{"formula": "the reaction Ru(Me-amd)2(CO)2* + O* → Ru(Me-amd)(CO)2* + CH3NC(CH3)(O)NCH3* on Ru(0001) precovered with 7.5 O per nm²", "case": "1.59 nm² cell, Me-amd: N,N'-dimethylacetamidinate", "xc": "rev-vdW-DF2", "remark": "this method missed its lab check on clean surfaces' barriers; the barrier may be far too high, as the path may not begin at the reactant's lowest pose; the barrier may be too low, as DFT didn't follow the whole path; a lower path may have been missed; only an estimate, as no saddle converged", "activation barrier from the separately adsorbed reactants [eV]": 4.19}
{"formula": "pristine (100)-oriented Si0.5Ge0.5 surface with p(2×2)-ordered asymmetric dimers", "case": "one impact of a neutral 50 eV Ar atom, at normal incidence, aim 0.1 Å from the highest Si, passing 0.10 Å from Si at depth 0.9 Å and 1.97 Å from Ge at depth 3.1 Å, slab at T = 0 K, depths relative to the highest host atom (positive below, negative above)", "xc": "r2SCAN molecular dynamics", "remark": "one trajectory, not a mean", "kinetic energy of the slab (at 330.9 fs) [eV]": 10.19, "kinetic energy of the slab (at 582.9 fs) [eV]": 6.11}
{"formula": "Si on Hf's site near the interface of monoclinic HfO2(001) on amorphous SiO2", "case": "distance from interface 1 into m-HfO2: 5.8 Å, site bonded to 7 oxygen atoms", "xc": "DFT-r2SCAN", "remark": "one site in one model; the same calculation in HSE06 missed its lab check", "transition level above valence band of monoclinic HfO2 (0/-1) [eV]": 4.08, "transition level above valence band of monoclinic HfO2 (-1/-2) [eV]": 4.29}
{"formula": "baddeleyite-type hafnia", "case": "C_O–Nb_Hf, charge -2, spin 1/2, on the O site with 4 Hf at a mean 2.20 Å, about C1 symmetry, nucleus: Hf with 6 O at 2.08 to 2.29 Å and 1 C at 2.17 Å, 3.88 Å from the atom with the most spin", "xc": "r2SCAN on HSE06 geometries", "remark": "hardly checked against measurements for such a metal; the isotropic part lacks core polarization", "isotropic ¹⁷⁷Hf hyperfine coupling a [MHz]": 10.3, "axial ¹⁷⁷Hf hyperfine coupling b (A∥ = a + 2b) [MHz]": 0.65}
{"formula": "perovskite BaTiO3 with 1 Zn_Ti and 2 Ta_Ti substitutions in 8 formula units", "case": "most stable configuration found, fully relaxed cell, monoclinic Cm, pseudocubic a ≤ b ≤ c, monodomain, constant strain, T = 0 K", "xc": "r2SCAN+rVV10 with PBEsol's Born charges and ε∞", "remark": "this method missed its lab check; the cell is polar, so this may be a frozen ferroelectric's response", "permittivity between fields of ±1 MV/cm (along a)": 67.9, "polarization induced by 1 MV/cm (along a, in the stiffer sense) [μC/cm²]": 5.48, "energy density stored at 1 MV/cm (along a, in the stiffer sense) [J/cm³]": 2.60, "polarization induced by 1 MV/cm (along a, in the softer sense) [μC/cm²]": 6.37, "energy density stored at 1 MV/cm (along a, in the softer sense) [J/cm³]": 3.13}
{"formula": "aluminum", "sg": "Fm-3m", "case": "randomly distributed substitutional Ta on Al sites, c = 5.8/100 per lattice site", "xc": "r2SCAN on PBEsol geometries", "rough share of the projected density of states at the Fermi level (on Al) [%]": 58, "rough share of the projected density of states at the Fermi level (on Ta) [%]": 42}
{"formula": "bare NiAl(110)", "case": "ordered monolayer of the phosphonic acid C6H2F5O3P (R-PO(OH)2 → RPO3H* + ½ H2, R = pentafluorophenyl), 4.33 molecules per nm², 2 per cell", "xc": "rev-vdW-DF2", "remark": "this kind of calculation missed its lab check", "monolayer thickness (from the uncoated surface's top atom to the molecules', not counting H) [Å]": 8.3}
{"formula": "a-GaZnO (Ga:Zn = 1:1)", "case": "O atom (bonded to 2 Ga and 1 Zn; 3.29 Å from the defect) at an O vacancy holding one H (charge +1; as H on metal; the missing O was bonded to 2 Ga and 1 Zn; nearest metals Ga at 1.8 Å, Zn at 2.1 Å, Ga at 2.8 Å, Zn at 2.9 Å and Ga at 3.2 Å)", "xc": "DFT-r2SCAN", "remark": "not checked against measurements; a learned potential made the glass; without the cell's charged background, about 0.2 eV higher per unit of positive charge; with the core hole its sign may differ", "initial-state O 1s binding-energy shift (relative to its element's mean in the defect-free film) [eV]": 0.26, "initial-state O 1s binding-energy shift (relative to the same atom without the defect) [eV]": 0.05}
{"formula": "nickel monosilicide", "sg": "Pnma", "case": "randomly distributed substitutional Cu on Ni sites, c = 3.1/100 per lattice site, or 6% relative to Ni sites only", "xc": "DFT-PBEsol", "density of states at the Fermi level [states/(eV atom)]": 0.28}
{"formula": "non-crystalline In–Ga–Zn oxide with [In]:[Ga]:[Zn] = 3:1:1", "case": "O atom (bonded to 2 In, 1 Ga and 1 Zn; 3.18 Å from the defect) at an O vacancy holding two H (charge +2; as one H on metal and a hydroxyl; the missing O was bonded to 1 In and 2 Ga; nearest metals Ga at 1.9 Å, Ga at 2.2 Å, In at 2.8 Å, In at 3.4 Å and In at 3.5 Å)", "xc": "DFT-r2SCAN", "remark": "such values missed their lab check; a learned potential made the glass", "quadrupole coupling C_Q of ¹⁷O [MHz]": 3.29, "field-gradient asymmetry η": 0.62}
{"formula": "a-GaZnO (Ga:Zn = 1:5)", "case": "Ga atom (bonded to 4 O; 2.53 Å from the defect) at interstitial H (charge +1; as a hydroxyl; nearest metals Zn at 2.5 Å, Ga at 2.5 Å, Zn at 2.5 Å, Zn at 2.6 Å and Zn at 2.7 Å)", "xc": "DFT-r2SCAN", "remark": "not checked against measurements; a learned potential made the glass; without the cell's charged background, about 0.2 eV higher per unit of positive charge; with the core hole its sign may differ", "initial-state Ga 1s binding-energy shift (relative to its element's mean in the defect-free film) [eV]": 0.12, "initial-state Ga 1s binding-energy shift (relative to the same atom without the defect) [eV]": 0.11}
{"formula": "a-InZnO (In:Zn = 5:1)", "case": "In atom (neighbours O at 2.07, 2.14, 2.15, 2.15 and 2.19 Å; nearest metal Zn at 3.02 Å; 2.54 Å from the defect) at an O vacancy (charge +2; the missing O was bonded to 2 In and 1 Zn; nearest metals Zn at 2.1 Å, In at 2.5 Å, In at 2.5 Å, Zn at 2.6 Å and In at 3.4 Å)", "xc": "DFT-r2SCAN", "remark": "such values missed their lab check, which had only other elements; a learned potential made the glass", "quadrupole coupling C_Q of ¹¹⁵In [MHz]": -246, "field-gradient asymmetry η": 0.57}
{"formula": "AlH(CH3)2(ad) → Al(CH3)2(ad) + H(ad) on Al/Ir-terminated IrAl(110) precovered with CH3 at 7.8 × 10¹⁴ cm⁻²", "case": "surface cell area 1.02 nm²", "xc": "harmonic transition-state theory on RPBE//rev-vdW-DF2", "remark": "the surface itself rearranges; the layer rearranges into a higher form than its reference, and a lower one may exist; any barrier to entering the layer is left out", "log10 of the reaction probability per collision from the gas (300 °C, if the layer doesn't block it)": -23.9}
{"formula": "BPSG oxide with atomic ratios B/Si = 3/14 and P/Si = 2/14 (simulation cell Si28B6P4O75)", "case": "reaction P=O + H2 → P(H)-OH of one molecule with one P=O bond, at one 1.45 Å bond picked as typical, with the attacked P bonded to O at 1.45, O at 1.57, O at 1.57 and O at 1.58 Å, and the double bond's O to 1 P, at the transition state", "xc": "r2SCAN+rVV10", "remark": "the glass is a bond-switching model", "Bader charge of the attacked P [e]": 3.67, "Bader charge of the double bond's O [e]": -1.40, "Bader charge of the molecule's attacking H [e]": -0.45, "Bader charge of the transferred H [e]": 0.48}
{"formula": "SnO2 (tetragonal, P42/mnm) with 1.04% I occupancy of the O site (5.7×10²⁰ cm⁻³)", "case": "periodic array of neutral dopants, at the undoped r2SCAN lattice, site symmetry m", "xc": "DFT-r2SCAN", "remark": "not checked against measurements; another form is close in energy, and other methods may prefer it", "mean nearest-neighbor distance of I [Å]": 2.573, "shortest nearest-neighbor distance of I [Å]": 2.516, "longest nearest-neighbor distance of I [Å]": 2.601, "displacement of I from the lattice site [Å]": 0.59, "mean nearest-neighbor distance of the replaced atom in the undoped host [Å]": 2.064, "mean linear lattice strain if the cell were freed [%]": 0.577}
{"formula": "gaseous WCl5(NEt2)", "case": "name: pentachloro(diethylamido)tungsten", "xc": "PBE0-D3(BJ)//ωB97X-D3(BJ)", "remark": "not checked against measurements; the ion is at best metastable", "adiabatic ionization energy [eV]": 8.46}
{"formula": "a single Zr adatom on bare TaC(100)", "xc": "transition-state theory on rev-vdW-DF2 with r2SCAN+rVV10's prefactor", "remark": "the same calculation in r2SCAN+rVV10 missed its lab check on barriers", "rate per path of hopping in the easiest direction (25 °C) [s⁻¹]": 1.5e+10, "rate per path of hopping in the easiest direction (100 °C) [s⁻¹]": 3.5e+10}
{"formula": "non-crystalline In–Ga–Zn oxide with [In]:[Ga]:[Zn] = 2:3:1", "case": "O atom (bonded to 1 In and 2 Ga; 3.21 Å from the defect) at an O vacancy with one H 2.6 Å away (charge -1; as H on metal; the missing O was bonded to 3 In; the metals nearest to the vacant site are In at 1.5 Å, In at 2.0 Å, In at 2.3 Å, Ga at 3.1 Å and Zn at 3.2 Å)", "xc": "LAK on r2SCAN geometries", "remark": "such values missed their lab check; a learned potential made the glass; metals trap two of the electrons, and in HSE06 such forms are almost never as stable as charge +1", "quadrupole coupling C_Q of ¹⁷O [MHz]": 5.56}
{"formula": "the reaction SiBr2CH3* → CH3* + SiBr2* on Si-terminated Mo5Si3(110)", "xc": "rev-vdW-DF2", "remark": "not checked against measurements", "reaction energy (each species adsorbed separately) [eV]": -0.17}
{"formula": "NH2 on hydroxyl-covered α-Al2O3 (1-102) with μ1-OH and bridging OH densities of 4.1 and 4.1 nm⁻², respectively", "case": "associative (non-dissociative) adsorption at 0.82 nm⁻²", "xc": "RPBE-D3//r2SCAN+rVV10", "remark": "not checked against measurements", "adsorption energy (negative if bound) [eV]": -1.57}
{"formula": "single Pt atom adsorbed on the W(110) surface at a biaxial tensile strain of 3%", "xc": "r2SCAN+rVV10", "distance to the nearest W atom (at the easiest hop's saddle) [Å]": 2.46, "height above the clean surface's outermost atom (at the easiest hop's saddle) [Å]": 1.95, "Bader charge (at the easiest hop's saddle) [e]": -0.80, "magnitude of its Hirshfeld spin moment (at the easiest hop's saddle) [μB]": 0.00}
{"formula": "amorphous In-Ga oxide (In:Ga = 1:2)", "case": "O atom (bonded to 1 In and 3 Ga; to 3 Ga without the defect; 3.11 Å from the defect) at interstitial H (charge -1; as a hydroxyl; nearest metals Ga at 2.5 Å, Ga at 2.5 Å, Ga at 2.5 Å, Ga at 2.6 Å and In at 2.8 Å)", "xc": "DFT-r2SCAN", "remark": "such values missed their lab check; a learned potential made the glass; metals trap two of the electrons, and in HSE06 such forms are almost never as stable as charge +1; includes a lasting rearrangement of the glass", "quadrupole coupling C_Q of ¹⁷O [MHz]": -2.47, "field-gradient asymmetry η": 0.88}
{"formula": "SiH3N(CH3)2(ads) → N(CH3)2(ads) + SiH3(ads) on the Si-terminated (111) surface of CoSi2 at a CH2CHCH2 precoverage of 6.3 nm⁻²", "case": "surface cell area 1.12 nm²", "xc": "r2SCAN+rVV10//rev-vdW-DF2", "remark": "the same calculation in rev-vdW-DF2 missed its lab check on clean surfaces' barriers; the barrier may be too high, as the path starts above the reactants' lowest state; the surface itself rearranges; the layer rearranges into a higher form than its reference, and a lower one may exist; the search may have missed a lower arrangement of the layer; the barrier may be too low, as DFT didn't follow the whole path; a lower path may have been missed", "energy of the transition state relative to the gas-phase reactant [eV]": 7.13}
{"formula": "initially bare Cu(111) after adding 9.1 Cl per nm²", "case": "one impact of a neutral 25 eV Ar atom, incident normally, aimed 0.1 Å from the middle of the widest space between the top atoms, path passing Cu 0.5 Å below the top at 0.09 Å and Cu 2.5 Å below the top at 1.39 Å, slab at 0 K", "xc": "r2SCAN molecular dynamics", "remark": "the total energy wasn't well conserved; the adsorbed layer starts crowded, so much of this may come from its strain's release; one trajectory, not a mean", "kinetic energy of the atoms that stay (at the run's end, after 539 fs) [eV]": 4.32, "gain in potential energy (at the run's end, after 539 fs) [eV]": 4.81, "energy carried off by the damping that stands for the surrounding solid (at the run's end, after 539 fs) [eV]": 12.97}
{"formula": "gaseous SnEt3Cl", "case": "name: chlorotriethyltin", "xc": "binary-encounter-Bethe (BEB) theory on G0W0 levels//ωB97X-D3(BJ)", "remark": "not checked against measurements", "electron energy at the peak of the ionization cross section [eV]": 68}
{"formula": "amorphous In-Ga-Zn oxide (In:Ga:Zn = 1:4:1)", "case": "O atom (bonded to 1 In, 1 Ga and 2 Zn; 3.60 Å from the defect) at an O vacancy with one H 3.1 Å away (charge -1; as H on metal; the missing O was bonded to 3 Ga; the metals nearest to the vacant site are Ga at 1.6 Å, Ga at 2.3 Å, Ga at 2.6 Å, Ga at 3.0 Å and Zn at 3.2 Å)", "xc": "HSE06 on r2SCAN geometries", "remark": "such values missed their lab check; a learned potential made the glass; it may ionize in a larger cell; metals trap two of the electrons, and in HSE06 such forms are almost never as stable as charge +1; includes a lasting rearrangement of the glass", "quadrupole coupling C_Q of ¹⁷O [MHz]": 2.65}
{"formula": "O-covered Mo(110) (0.50 ML, threefold sites, 2×1)", "case": "O atom (in C13H17HfO; bonded to C and Hf, and to Mo of the surface) of reacted Hf(MeCp)2Me(OMe) (split into C13H17HfO (on Mo and O) and CH3 (on Mo)), coverage = 0.55/nm2", "xc": "r2SCAN+rVV10", "remark": "other products may be lower", "bond length O-C [Å]": 1.42, "bond length O-Hf [Å]": 2.07, "bond length O-Mo (to the surface) [Å]": 2.34, "height above the adsorbate-free surface's top heavy atom [Å]": 1.3}
{"formula": "α-cristobalite SiO2(101) with 4.9 single silanols per nm²", "case": "F atom (bonded to Si of the surface) of adsorbed atomic F, coverage 0.61 per nm²", "xc": "r2SCAN ΔSCF on r2SCAN+rVV10 geometries", "remark": "its lab check passed, but had no case like this; at best metastable, as a reacted form is lower; a bond of the surface opens", "core-level F 1s binding energy (from the vacuum level of the adsorbate-free surface, calibrated to one measured line) [eV]": 692.33}
{"formula": "polar orthorhombic (Pca21) Hf0.5Zr0.5O2", "case": "clamped to the polar phase's (101) plane at 0% biaxial strain, in its own lowest orientation, one quasi-random Hf16Zr16O64 cell", "xc": "DFT-PBEsol", "remark": "not checked against measurements", "energy relative to the polar Pca21 film [meV per formula unit]": 0.0}
{"formula": "added fluorine atom in amorphous Ti35Al15N50", "case": "one supercell, saddle-point configuration of the least-barrier path connecting periodic images, distances to Al 1.82 Å and to Ti 2.06, 2.26, 2.30, 2.49, 2.60 Å, classical (no ZPE)", "xc": "DFT-r2SCAN", "remark": "not checked against measurements; a most stable site has a host atom moved to another place, and a lower one may have been missed; for H in metallic glasses such barriers are mostly above the measured ones; a learned potential made the glass", "activation energy of diffusion [eV]": 3.67}
{"formula": "Al(CH3)2 adsorbed on Al/Cu-terminated θ-CuAl2(101)", "xc": "RPBE//rev-vdW-DF2", "remark": "the same calculation in rev-vdW-DF2 missed its lab check", "formation energy (against Al(s), CH4(g) and H2(g)) [eV]": 1.06}
{"formula": "Al8SbAs7", "sg": "F-43m", "case": "Rh_Al, ordered alloy, 16e, local environment 3As+1Sb, average bond 2.49 Å", "xc": "DFT-r2SCAN", "remark": "this charge state isn't settled", "distance from the Rh atom to its nearest neighbour, As (charge 0) [Å]": 2.39, "displacement of the Rh atom from the lattice site (charge 0) [Å]": 0.22}